Q: What does rev-vdW-DF2 give for Sc2O2Se in I4/mmm?
A: The cell volume per atom is 15 Å³ per atom.

Task: estimate the vdW-DF result for Cs4RhCuC4 in P-3m1.
Answer: cell volume per atom 30 Å³ per atom